Calculated properties

Calculations on tetragonal Ca2Zn11CuGe4 [#139] with PET-OMat-S (machine-learned potential) yield a bulk modulus B of 65 GPa.